Q: What does PBEsol ΔSCF on r²SCAN+rVV10 geometries give for a surface Hf atom (bonded to 6 O, and to O of the adsorbate; 1.9 Å below the adsorbate-free surface's top heavy atom; one of 2 alike) beside the adsorbed product of the step Cr(CO)6 → Cr(CO)5* + CO on surface-hydroxylated m-HfO2(-111) (2.3 OH_t and 2.3 OH_br per nm²) (coverage 0.76 per nm²) (remark: its lab check passed, but had no case like this; the product may have lower forms; less sure, as electrons probably drifted into a level that the hole pulls down; less sure for a transition metal in a compound)?
A: The ΔBE(Hf 4f7/2) vs. the substrate peak is 0.16 eV.